[Au(C₂H₆NO)(H₂O)₂]2+ (solvent: water) (square planar, singlet, ligand bound by 1 alcohol O and 1 amine N; ligand, in any protonation state: ethanolamine) was studied in B3LYP-D4/C-PCM with no outer waters, where its highest harmonic vibrational frequency equals 3739 cm⁻¹. An N atom (bonded to 2 H and C, and to Hf of the surface; donating an H bond to O) of intact adsorbed aniline on hydroxylated m-HfO₂(001) slab with 7.6 bridge-bonded OH per nm² of surface (coverage 0.95 per nm²) was studied in r²SCAN ΔSCF on r²SCAN+rVV10 geometries (remark: its lab check passed, but had no case like this), where its EB(N 1s) (adsorbate-free surface E_vac = 0, calibrated to one experimental line) equals 404.96 eV. substitutional K on the Ta site in amorphous Ta₅₀N₃₂O₁₈ (mean over sites) was studied in PBEsol on r²SCAN geometries (remark: not checked against measurements; a learned potential made the glass), where its substitutional energy with respect to bulk potassium and bulk tantalum equals 3.29 eV. the product complex of the gas-phase protolysis Nb((CH3)3CN)(N(CH3)2)3 + H2O2 → Nb((CH3)3CN)(N(CH3)2)2(OOH) + HN(CH3)2 (singlet) was studied in ωB97X-D3(BJ), where its r_H–N (bond formed during the reaction) equals 1.02 Å and its hydrogen-nitrogen bond order from Mayer analysis for the bond that the reaction forms equals 0.95. Within PBEsol ΔSCF on r²SCAN+rVV10 geometries, a surface Rh atom (bonded to 9 Rh, and to Cl and Mo of the adsorbate; 0.1 Å above the adsorbate-free surface's top heavy atom; one of 2 alike) beside the adsorbed product of the step MoOCl4 → MoOCl3* + Cl* on bare (111)-oriented rhodium surface (coverage 1.01 per nm²) (remark: its lab check passed, but had no case like this; the product may have lower forms) is found to have an EB(Rh 3d5/2) (EF = 0, calibrated to one experimental line) of 306.92 eV and a XPS chemical shift of Rh 3d5/2 from the substrate component of -0.30 eV. the iron–oxygen vacancy pair (Fe on the Ti site) located at the 180° (100) domain boundary in tetragonal BaTiO₃ (with a and b clamped to SrTiO3, charge +1, defect at (0.5, 0.5, 0.5) and (0.5, 0, 0.5) of the non-polar parent's cell, one defect per 65 Å² of wall) was studied in PBEsol on r²SCAN+rVV10 geometries (remark: not checked against measurements; uncorrected for its images' field, which can attract the wall), where its binding energy of the defect to the domain wall, positive for attraction equals 0.006 eV and its magnitude of the defect energy difference between the two domains equals 0.000 eV. Within r²SCAN+rVV10, the reaction 1/2 I2(g) → I(surface) on initially bare Si(100), with buckled dimers (p(2×2)), after adsorbing 3.4 I per nm² (1.18 nm² cell) (remark: this method missed its lab check on metals) is found to have an avg. reaction energy, zero to current coverage of -2.04 eV and a mean energy change of the reaction on going from 1.7 nm⁻² to this coverage of -2.04 eV. an orthorhombic (Pca2_1) ZrO₂(001) ferroelectric capacitor with Ti-terminated TiN(111) electrodes at zero bias (8 cation planes thick, rock-salt TiN strained to fit the film, abrupt single-domain model, polarization counted from cubic fluorite, with 1 O removed for each outermost cation at its top interface, polarized away from the top interface) was studied in TASK on r²SCAN+rVV10 geometries (remark: the same calculation in HSE06 missed its lab check; a band edge is near the Fermi level in r2SCAN+rVV10, so carriers may spill into the film; electrons in the film probably pin an interface's barrier), where its electron Schottky barrier height with polarization pointing away from the interface equals 1.37 eV, its Φn (P pointing toward the interface) equals 0.27 eV, its φBp at the interface where P points from the electrode into the film equals 3.78 eV and its p-type SBH (polarization into the interface) equals 4.88 eV. Within r²SCAN+rVV10, the reaction Ge-S + NH3 → Ge-NH2 + H-S of one molecule with one Ge-S bond in glassy GeS₂ (at one 2.42 Å bond picked for a low product, with the attacked Ge bonded to 2 S, and the leaving S to 2 Ge at an angle of 89° to the bond, in the product) (remark: a learned potential made the glass; other bonds change too; the search may have missed a lower form) is found to have a separation between the Ge under attack and the departing S of 4.26 Å, a Ge–N distance (attacked atom to the molecule's N) of 2.04 Å, an internuclear distance r from the transferred H to the N of the attacking molecule of 4.23 Å and a distance of the transferred hydrogen atom from the leaving sulfur atom of 1.35 Å. Within RPBE on rescaled r²SCAN geometries, Cl trapped at a vacancy in V (Im-3m) (Cl next to 10 V) (remark: not checked against measurements; run without spin, though r2SCAN would give the crystal moments) is found to have a binding energy Eb between the vacancy and the Cl interstitial (zero-point vibrations omitted, positive if binding is favourable) of 2.32 eV and a trapping energy of interstitial chlorine at the vacancy (positive if trapping is favourable, including r2SCAN zero-point energy) of 2.36 eV. Within DFT-PBEsol, the band of the rock of CH3 bonded to Si (mixed with the antisymmetric Si-C stretch of CH3 bonded to Si; the 2nd highest in wavenumber of 3 such; 2 modes per cell) at the reacting site after the step Si-H* + SiMe3(NMe2) → Si-SiMe3* + HNMe2 on 4H-SiC(0001), with one H on each top Si atom (1.0 nm² cell) (remark: not checked against measurements; the product may have lower forms) is found to have an IR intensity per cell with the field normal to the surface of 0.0 km/mol. A Cu-for-Al substitution in rhombohedral lanthanum aluminum oxide (net spin 2 μB at charge 0 and 1 μB at charge -1) was studied in DD-r²SCAN (remark: such barriers missed their lab check, and real ones can be far lower), where its Marcus barrier for conduction-band electron capture by the 0 charge state equals 1.60 eV, its classical barrier to hole trapping by the defect in charge state -1, from configuration-coordinate curves equals 0.50 eV and its Eb (Marcus), hole capture, q = -1 equals 0.39 eV. Within r²SCAN+rVV10//rev-vdW-DF2, SiH2I adsorbed on Co/Si-terminated CoSi(100) precovered with 3.2 Me-amd per nm² (1.56 nm² cell, Me-amd: N,N'-dimethylacetamidinate) (remark: the same calculation in rev-vdW-DF2 missed its lab check on clean surfaces; the layer has a lower arrangement that the search missed; the slab's lower magnetic state isn't used; the clean surface's cell may differ in width) is found to have a weakening of adsorption relative to the clean surface (positive if weaker) of 1.31 eV. A Zn atom (bonded to 4 O at 1.94 to 2.02 Å) in amorphous phase of In-Ga-Zn-O with 1:3:6 cation stoichiometry (defect-free, quenched sample 5) was studied in DFT (r2SCAN) (remark: such values missed their lab check; a learned potential made the glass), where its QCC C_Q for Zn-67 equals 18.3 MHz and its asymmetry parameter of the nuclear quadrupole interaction equals 0.39. Within ωB97M-V//ωB97X-D3(BJ), gaseous TeH(NiPr2) (name: (diisopropylamido)hydridotellurium) (remark: not checked against measurements; the ion is at best metastable) is found to have a first adiabatic ionization energy of 7.14 eV. Within hybrid DFT (HSE06), the complex formed by a F-for-O substitution and a Hf-for-Zr substitution in monoclinic zirconium oxide (P2₁/c) (charge 0, spin 1/2, on the O site with 3 Zr at a mean 2.09 Å, about C1 symmetry, nucleus: Hf with 6 O at 2.04 to 2.24 Å and 1 F at 2.12 Å, part of the defect, 4.18 Å from the atom with the most spin) (remark: hardly checked against measurements for such a metal; the isotropic part lacks core polarization) is found to have an isotropic component of the ¹⁷⁷Hf hyperfine tensor of -0.60 MHz and a ¹⁷⁷Hf anisotropic hyperfine parameter b (A∥ = a + 2b) of -0.06 MHz. An O atom (neighbours Ga at 1.85 Å (which has 4 O), Ga at 1.86 Å (5 O), In at 2.20 Å (4 O); 3.64 Å from the defect) at an O vacancy holding one H (charge 0; as H on metal; the missing O was bonded to 1 In and 3 Ga; nearest metals Ga at 1.4 Å, Ga at 2.2 Å, In at 2.3 Å, Ga at 2.7 Å and Ga at 3.3 Å) in amorphous In-Ga oxide (In:Ga = 1:2) was studied in DFT (r2SCAN) (remark: a learned potential made the glass; it may ionize in a larger cell; this form is never the stable one in HSE06), where its s-projected atomic spin population (PAW sphere) equals 0.008 electrons and its on-site p spin magnetisation within the PAW radius equals 0.032 electrons. F trapped at a vacancy of Zr in hexagonal zirconium boride (ZrB₂) (P6/mmm) (F next to 1 B, including the vacancy's formation, F taken from F2 gas, removed Zr referred to the pure element) was studied in r²SCAN+rVV10 on rescaled r²SCAN geometries (remark: not checked against measurements), where its solution energy without ZPE correction equals 4.85 eV and its impurity solution energy after r2SCAN zero-point correction equals 4.89 eV. Within DFT-PBEsol, a single Co adatom on Nb(100) (remark: the same calculation in r2SCAN+rVV10 missed its lab check on metal adatoms) is found to have an E_ads (vs. isolated atom, negative = bound) of -5.994 eV. An O atom (bonded to 1 In and 2 Ga; 3.52 Å from the defect) at an O vacancy holding one H (charge -1; as H on metal; the missing O was bonded to 1 In and 2 Ga; nearest metals In at 1.8 Å, Ga at 1.8 Å, Ga at 2.4 Å, Zn at 2.8 Å and In at 2.9 Å) in amorphous phase of In-Ga-Zn-O with 2:3:1 cation stoichiometry was studied in DFT (r2SCAN) (remark: such values missed their lab check; a learned potential made the glass; metals trap two of the electrons, and in HSE06 such forms are almost never as stable as charge +1), where its C_Q(¹⁷O) equals 5.75 MHz and its asymmetry parameter of the nuclear quadrupole interaction equals 0.19. Within DFT (r2SCAN), F-43m BAs with [Te_As] = 2.3×10²¹ cm⁻³ (6.25% of As sites) (periodic array of neutral dopants, at the undoped r2SCAN lattice, no spin-orbit coupling) (remark: not checked against measurements) is found to have a Fermi energy measured from the bottom of the conduction band for rigid filling of the undoped host bands with as many electrons of 0.440 eV and a D(EF) for rigid bands of the pure host at matched electron density of 9.4e+21 per eV per cm³. Within r²SCAN+rVV10, the etch step (*O)SiF3 + F(g) → *O• + SiF4(g) (F• breaking the last Si-O back bond, from the Si side; once the site has reacted with 2 HF) on am-SiO₂ with 4.1 F per nm² of surface (at a site where one Si atom starts bonded to F at 1.56, F at 1.57, F at 1.57, O at 1.60 Å, 1.45 nm² cell) (remark: one patch of a glass that a learned potential made; one site of one small amorphous model; the surface is metastable, as it has a lower form) is found to have a ΔZPE of adsorption before reaction of 0.01 eV and a zero-point vibrational energy correction to the overall reaction energy, separated reactants to separated products of -0.01 eV. Within rev-vdW-DF2, SiCl₃CH₃ on Si/Ti-terminated Ti₅Si₃(0001) (remark: the program warned about an electronic state) is found to have a ΔZPE_ads of 0.02 eV, a Bader net charge Q_ads of -0.12 e, a ΔΦ (after minus before adsorption) at one adsorbate per 1.44 nm² of -1.11 eV and a wavenumber of the stiffest harmonic adsorbate mode of 3041 cm⁻¹. Within rev-vdW-DF2, monolayer ZrS2 on a polar monolayer of CuGaP2Se6 (√3×√3 on 1×1 cells, rotated by 30°, the polar layer strained to fit, as the polar layer's dipole switches from away from ZrS2 to toward it) (remark: not checked against measurements) is found to have a change in electrostatic potential difference (top vacuum minus bottom vacuum) of 0.556 V, a change in valence band offset (ZrS₂ VBM minus polar-layer VBM) of -0.235 eV, a conduction-band offset shift Δ[Ec(ZrS₂) − Ec(polar layer)] of -0.291 eV and an average ESP shift at ZrS₂ sites relative to polar-layer sites of 0.252 V. Within r²SCAN ΔSCF, an In atom (with a share of the trapped electrons; neighbours O at 2.05, 2.22, 2.23, 2.39 and 2.42 Å; nearest metal In at 2.95 Å; 4.48 Å from the defect) at interstitial H (charge -1; as a hydroxyl; nearest metals Ga at 2.3 Å, In at 2.7 Å, In at 2.8 Å, In at 2.9 Å and In at 3.1 Å) in amorphous ternary oxide containing indium and gallium in a mole ratio of 3 to 1 (remark: not checked against measurements; a learned potential made the glass; metals trap two of the electrons, and in HSE06 such forms are almost never as stable as charge +1; includes a lasting rearrangement of the glass; without the cell's charged background, about 0.2 eV higher per unit of positive charge) is found to have a core-electron binding energy shift ΔCEBE of In 3d from the In mean in the defect-free film of -0.12 eV. Within DFT (r2SCAN), O_i near the a-HfO₂/a-InGaZn₄O₇ interface (0.5 Å into the amorphous InGaZn4O7 from interface 1, bonded to 2 O at charge +2, bonded to 2 Hf + 1 Zn at charge -2, Fermi level at the VBM of amorphous InGaZn4O7, against O2 molecules) (remark: one site in one model; the defect moves or rebonds away from this site; not checked against measurements) is found to have a defect formation energy in charge state 0 of 0.33 eV and a defect formation energy in charge state -1 of 1.32 eV. Within HSE06 on r²SCAN geometries, an O atom (bonded to 2 In and 1 Ga; 3.44 Å from the defect) at an O vacancy (charge +2; the missing O was bonded to 1 In, 1 Ga and 1 Zn; nearest metals Ga at 2.2 Å, In at 2.5 Å, Zn at 2.6 Å, In at 3.1 Å and Ga at 3.5 Å) in amorphous phase of In-Ga-Zn-O with 3:2:1 cation stoichiometry (remark: such values missed their lab check; a learned potential made the glass) is found to have a C_Q(¹⁷O) of 5.21 MHz. gaseous Rh(CO)3(NO) (name: tricarbonyl(nitrosyl)rhodium) was studied in binary-encounter-Bethe (BEB) theory on G0W0 levels//ωB97X-D3(BJ) (remark: not checked against measurements), where its total cross section for ionization by electron impact at 70 eV equals 17.7 Å², its total cross section for ionization by electron impact at 100 eV equals 18.0 Å², its total cross section for ionization by electron impact at 200 eV equals 15.3 Å², its total cross section for ionization by electron impact at 500 eV equals 9.53 Å² and its total cross section for ionization by electron impact at 1000 eV equals 5.92 Å². A surface O atom (bonded to 3 Mo, and to Hf of the adsorbate; 0.3 Å above the adsorbate-free surface's top heavy atom) beside reacted Hf(MeCp)2Me(OMe) (split into C13H17HfO (on Mo and O) and CH3 (on Mo)) on O-covered Mo(110) (0.50 ML, threefold sites, 2×1) (coverage 0.55 per nm²) was studied in PBEsol ΔSCF on r²SCAN+rVV10 geometries (remark: its lab check passed, but had no case like this; other products may be lower), where its EB(O 1s) (EF = 0, calibrated to one experimental line) equals 531.04 eV. Within transition-state theory on ωB97M-V//r²SCAN+rVV10, the reaction PH3(g) + Cl* → PH2* + HCl(g) (exchange with a surface group; the two bonds swap partners) at a surface Ge atom on Cl-covered Ge(110) (1.36 nm² cell) (remark: not checked against measurements; includes the strain of a crowded layer) is found to have a log10 of the reaction rate per free site in s⁻¹ from the gas at 1 Torr and 300 °C of -16.6, a log10 of the reaction rate per free site in s⁻¹ from the gas at 1 Torr and 400 °C of -13.9, a log10 of the reaction rate per free site in s⁻¹ from the gas at 1 Torr and 500 °C of -11.8, a log10(k/s⁻¹) from the adsorbed state at 300 °C of -9.7 and a log10(k/s⁻¹) from the adsorbed state at 400 °C of -6.9. Within DFT (r2SCAN), an In atom (bonded to 6 O; 3.68 Å from the defect) at an O vacancy holding one H (charge +1; as H on metal; the missing O was bonded to 3 Ga; nearest metals Ga at 1.7 Å, Ga at 2.1 Å, Ga at 2.2 Å, Ga at 3.4 Å and Ga at 3.6 Å) in amorphous In-Ga oxide (In:Ga = 1:5) (remark: such values missed their lab check, which had only other elements; a learned potential made the glass; the structure isn't a minimum in HSE06) is found to have a C_Q(¹¹⁵In) of 92 MHz and an asymmetry parameter of the nuclear quadrupole interaction of 0.72. Within PBEsol ΔSCF on r²SCAN+rVV10 geometries, a surface Ta atom (bonded to 4 N, and to O of the adsorbate; 0.1 Å below the adsorbate-free surface's top heavy atom) beside adsorbed atomic O on clean (100) facet of the cubic polymorph of TaN (distorted structure) (coverage 0.65 per nm²) (remark: its lab check passed, but had no case like this; the thin slab distorts; the surface is metastable, as it has a lower form; a lower magnetic state wasn't used; the slab is probably too thin, so it may be 0.4 eV off; its calibration, in a metal, may not carry over; a bond of the surface opens) is found to have an EB(Ta 4f7/2) (EF = 0, calibrated to one experimental line) of 23.86 eV.